First-principles data

Crystal & Case & Theory & Remark & Result \\
\hline
the gas-phase reaction MoO(NEtMe)4 → MoO(NEtMe)3 + NEtMe & - & a collision-limit estimate on ωB97M-V//PBE0-D3(BJ) & not checked against measurements & upper bound on log10(k∞/s⁻¹) at 200 °C 7.6; upper bound on log10(k∞/s⁻¹) at 300 °C 10.0; upper bound on log10(k∞/s⁻¹) at 400 °C 11.7 \\
the gas-phase reaction YCp3(OMe2) → YCp3 + Me2O & - & a collision-limit estimate on r2SCAN-D4//PBE0-D3(BJ) & not checked against measurements; at the collision or kT/h limit & upper bound on log10(k∞/s⁻¹) at 300 °C 13.1 \\
gas-phase reaction In(acnac) → In + acnac & acnac: 4-methylamino-3-penten-2-onato & a collision-limit estimate on PBE0-D3(BJ) & not checked against measurements; spin-orbit coupling is treated only roughly & upper bound on log10(k∞/s⁻¹) at 200 °C -20.0; upper bound on log10(k∞/s⁻¹) at 300 °C -13.6; upper bound on log10(k∞/s⁻¹) at 400 °C -9.1 \\
gas-phase reaction BBr3 → BBr2 + Br & - & a collision-limit estimate on ωB97M-V//PBE0-D3(BJ) & not checked against measurements & upper bound on log10(k∞/s⁻¹) at 200 °C -28.1; upper bound on log10(k∞/s⁻¹) at 300 °C -20.2; upper bound on log10(k∞/s⁻¹) at 400 °C -14.6 \\
gas-phase reaction [ZnMe(OtBu)]2 → 2 ZnMe(OtBu) & - & a collision-limit estimate on ωB97M(2)//PBE0-D3(BJ) & not checked against measurements & upper bound on log10(k∞/s⁻¹) at 200 °C 1.9; upper bound on log10(k∞/s⁻¹) at 300 °C 5.0; upper bound on log10(k∞/s⁻¹) at 400 °C 7.2 \\
gas-phase reaction ZrCl4(PMe3) → ZrCl4 + PMe3 & - & a collision-limit estimate on ωB97M(2)//PBE0-D3(BJ) & not checked against measurements & upper bound on log10(k∞/s⁻¹) at 200 °C 7.2; upper bound on log10(k∞/s⁻¹) at 300 °C 9.1; upper bound on log10(k∞/s⁻¹) at 400 °C 10.5 \\
gas-phase reaction Ir(acac)(CO)2 → Ir(acac)(CO) + CO & acac: acetylacetonato & a collision-limit estimate on CCSD(T)//PBE0-D3(BJ) & not checked against measurements & upper bound on log10(k∞/s⁻¹) at 200 °C -12.9; upper bound on log10(k∞/s⁻¹) at 300 °C -7.4; upper bound on log10(k∞/s⁻¹) at 400 °C -3.6 \\
the gas-phase reaction Co(CO)2(NO)(thf) → Co(CO)2(NO) + THF & thf: tetrahydrofuran & a collision-limit estimate on ωB97M(2)//PBE0-D3(BJ) & not checked against measurements & upper bound on log10(k∞/s⁻¹) at 200 °C 8.6; upper bound on log10(k∞/s⁻¹) at 300 °C 10.4; upper bound on log10(k∞/s⁻¹) at 400 °C 11.6 \\
the gas-phase reaction SeH(OH) → SeH + OH & - & a collision-limit estimate on ωB97M(2)//PBE0-D3(BJ) & not checked against measurements & upper bound on log10(k∞/s⁻¹) at 200 °C -12.3; upper bound on log10(k∞/s⁻¹) at 300 °C -7.2; upper bound on log10(k∞/s⁻¹) at 400 °C -3.7 \\
gas-phase reaction ZrI(NMe2)3 → Zr(NMe2)3 + I & - & a collision-limit estimate on PBE0-D3(BJ) & not checked against measurements & upper bound on log10(k∞/s⁻¹) at 200 °C -25.5; upper bound on log10(k∞/s⁻¹) at 300 °C -18.1; upper bound on log10(k∞/s⁻¹) at 400 °C -12.9 \\
the gas-phase reaction RhF2 → RhF + F & - & a collision-limit estimate on r2SCAN-D4//PBE0-D3(BJ) & not checked against measurements; spin-orbit coupling is treated only roughly; the program warned about an electronic state & upper bound on log10(k∞/s⁻¹) at 200 °C -33.1; upper bound on log10(k∞/s⁻¹) at 300 °C -24.4; upper bound on log10(k∞/s⁻¹) at 400 °C -18.3 \\
gas-phase reaction Zr(OMe)4(PMe3) → Zr(OMe)4 + PMe3 & - & a collision-limit estimate on PBE0-D3(BJ) & not checked against measurements & upper bound on log10(k∞/s⁻¹) at 200 °C 12.0; upper bound on log10(k∞/s⁻¹) at 300 °C 13.0 \\